{"compound": "PtSe2", "system": "sheet", "method": "PBE", "electron affinity [eV]": 4.4}